compound  system  theory  remark  result
amorphous oxide of In and Zn in the atomic ratio 1:3  In atom (with a share of the trapped electrons; neighbours O at 2.14, 2.20, 2.20, 2.23 and 2.31 Å; nearest metal Zn at 3.02 Å; 4.45 Å from the defect) at interstitial H (charge -1; as a hydroxyl; nearest metals Zn at 2.3 Å, Zn at 2.4 Å, In at 2.7 Å, Zn at 2.7 Å and Zn at 2.8 Å)  HSE06 ΔSCF on r2SCAN geometries  not checked against measurements; a learned potential made the glass; it may ionize in a larger cell; metals trap two of the electrons, and in HSE06 such forms are almost never as stable as charge +1; without the cell's charged background, about 0.2 eV higher per unit of positive charge  In 3d binding energy relative to the average for indium in the defect-free film -0.23 eV
cleavage of the Ge–H bond in the SiGe cluster model Ge(SiH3)(OH)2-H by aqueous F⁻  3 additional explicit H₂O, etchant at 1 mol L⁻¹, associative reaction path  ωB97M-V/SMD//B3LYP-D4  this method missed its lab check; no saddle was found, so a constrained structure stands in for it  electronic energy ΔE of the second TS (rupture of the Ge–H bond) measured from the separated reactants 72.2 kJ/mol